Simulation summary

At the r²SCAN level, hexagonal CuNiSi (P6_3/mmc, no. 194) shows a minimum Ni–Si interatomic distance of 2.29 Å and a shortest Cu–Cu distance of 2.47 Å.

At the r²SCAN level, trigonal BaZrP2O8 (P-3, no. 147) shows a minimum P–O interatomic distance of 1.51 Å, a minimum Zr–O interatomic distance of 2.07 Å and a minimum Ba–O interatomic distance of 3.01 Å.

According to r2SCAN+rVV10, orthorhombic La3CBi (Cmmm, no. 65) has a minimum La–C interatomic distance of 2.53 Å and a minimum La–Bi interatomic distance of 3.52 Å.

At the r2SCAN+rVV10 level, Rb6MgBr8 (Fm-3m) shows a minimum Mg–Br interatomic distance of 2.74 Å and a minimum Rb–Br interatomic distance of 3.37 Å.

At the r2SCAN+rVV10 level, BaSnAs (P4/nmm) shows a minimum Sn–As interatomic distance of 2.54 Å and a minimum Ba–As interatomic distance of 3.28 Å.

At the r²SCAN level, Cu9Au2Zn (P4/mmm) shows a shortest Cu–Cu distance of 2.55 Å, a minimum Cu–Zn interatomic distance of 2.55 Å and a minimum Cu–Au interatomic distance of 2.62 Å.

According to r2SCAN+rVV10, hexagonal Ti3AsTe3 (P6_3/m, no. 176) has a minimum Ti–As interatomic distance of 2.62 Å and a minimum Ti–Te interatomic distance of 2.74 Å.

According to r²SCAN, tetragonal RhMoTa2 (P4/mmm, no. 123) has a minimum Ta–Mo interatomic distance of 2.75 Å and a minimum Ta–Rh interatomic distance of 2.78 Å.

According to r²SCAN, BaHfIr (P4/nmm) has a minimum Hf–Ir interatomic distance of 2.65 Å and a minimum Ba–Ir interatomic distance of 3.57 Å.

According to r2SCAN+U, triclinic Sn2PuRbBr8 (P-1, no. 2) has a minimum Sn–Br interatomic distance of 2.67 Å, a minimum Pu–Br interatomic distance of 2.88 Å and a minimum Rb–Br interatomic distance of 3.36 Å.

At the r2SCAN+U level, monoclinic Fe4Be3Si3O12Se (P2, no. 3) shows a minimum Be–O interatomic distance of 1.62 Å, a minimum Si–O interatomic distance of 1.63 Å, a minimum Fe–O interatomic distance of 2.01 Å and a minimum Fe–Se interatomic distance of 2.50 Å.

At the r²SCAN level, orthorhombic Al2CoLa (Cmcm, no. 63) shows a minimum La–Co interatomic distance of 2.47 Å and a minimum Co–Al interatomic distance of 2.51 Å.

At the r²SCAN level, monoclinic Au3Sb2 (C2/c, no. 15) shows a minimum Au–Sb interatomic distance of 2.68 Å.

According to r2SCAN+rVV10, orthorhombic Pu2PdKSe4 (Cmcm, no. 63) has a minimum Pd–Se interatomic distance of 2.50 Å, a minimum Pu–Se interatomic distance of 2.86 Å and a minimum K–Se interatomic distance of 3.21 Å.

According to r2SCAN+U, triclinic Sn2CrO5 (P-1, no. 2) has a minimum Sn–O interatomic distance of 2.00 Å and a minimum Cr–O interatomic distance of 2.04 Å.

According to r²SCAN, monoclinic CrAlIn2Se6 (C2/c, no. 15) has a minimum Al–Se interatomic distance of 2.52 Å, a minimum Cr–Se interatomic distance of 2.55 Å and a minimum In–Se interatomic distance of 2.56 Å.

According to r²SCAN, cubic MgK6H8 (Fm-3m, no. 225) has a minimum Mg–H interatomic distance of 2.09 Å and a minimum K–H interatomic distance of 2.70 Å.

According to r²SCAN, Sc2Ti3Si4 (P21/c) has a shortest Si–Si distance of 2.42 Å, a minimum Ti–Si interatomic distance of 2.52 Å and a minimum Sc–Si interatomic distance of 2.72 Å.

According to r²SCAN, monoclinic WNbSi4 (C2/m, no. 12) has a shortest Si–Si distance of 2.63 Å, a minimum W–Si interatomic distance of 2.63 Å and a minimum Nb–Si interatomic distance of 2.67 Å.

According to r2SCAN+rVV10, monoclinic Ga3TlK2I6 (C2/m, no. 12) has a minimum Ga–I interatomic distance of 3.27 Å, a minimum K–I interatomic distance of 3.45 Å and a minimum Tl–I interatomic distance of 3.47 Å.

At the r2SCAN+U level, monoclinic Cr2CoLi2O6 (C2/m, no. 12) shows a minimum Cr–O interatomic distance of 1.89 Å, a minimum Co–O interatomic distance of 1.90 Å and a minimum Li–O interatomic distance of 1.97 Å.

At the r2SCAN+rVV10 level, orthorhombic CsH2I (Pmmn, no. 59) shows a shortest H–H distance of 0.75 Å, a minimum H–I interatomic distance of 3.09 Å and a minimum Cs–H interatomic distance of 3.24 Å.

According to r2SCAN+rVV10, tetragonal EuCsI3 (P4/mbm, no. 127) has a minimum Eu–I interatomic distance of 3.18 Å and a minimum Cs–I interatomic distance of 3.89 Å.

At the r2SCAN+U+rVV10 level, CsLiMnCl4 (P21/m) shows a minimum Li–Cl interatomic distance of 2.31 Å, a minimum Mn–Cl interatomic distance of 2.34 Å and a minimum Cs–Cl interatomic distance of 3.32 Å.

At the r²SCAN level, orthorhombic GaZn2CuLa (Imm2, no. 44) shows a minimum Cu–Zn interatomic distance of 2.46 Å, a minimum Cu–Ga interatomic distance of 2.48 Å and a minimum La–Zn interatomic distance of 3.24 Å.

At the r²SCAN level, Hf3Ru4Ge (Pmmm) shows a minimum Hf–Ru interatomic distance of 2.68 Å and a minimum Ru–Ge interatomic distance of 2.68 Å.

At the r²SCAN level, Nb4V2C3P3 (C2/c) shows a minimum V–C interatomic distance of 2.10 Å, a minimum Nb–C interatomic distance of 2.19 Å and a minimum V–P interatomic distance of 2.47 Å.

At the r²SCAN level, monoclinic Ag6TeSe2 (C2/c, no. 15) shows a minimum Ag–Se interatomic distance of 2.60 Å and a minimum Ag–Te interatomic distance of 2.80 Å.

At the r²SCAN level, Y3PtIn5 (P-62m) shows a minimum Pt–In interatomic distance of 2.87 Å, a shortest In–In distance of 2.90 Å and a minimum Y–Pt interatomic distance of 2.97 Å.

According to r²SCAN, FePt5Cu2 (I4/mmm) has a minimum Pt–Cu interatomic distance of 2.64 Å, a minimum Fe–Pt interatomic distance of 2.72 Å and a shortest Pt–Pt distance of 2.72 Å.

According to r2SCAN+rVV10, monoclinic PaSr2Li3Se6 (C2/m, no. 12) has a minimum Li–Se interatomic distance of 2.66 Å, a minimum Pa–Se interatomic distance of 2.78 Å and a minimum Sr–Se interatomic distance of 3.05 Å.

At the r2SCAN+rVV10 level, trigonal Ac3La2N4 (P-3m1, no. 164) shows a minimum Ac–N interatomic distance of 2.54 Å and a minimum La–N interatomic distance of 2.58 Å.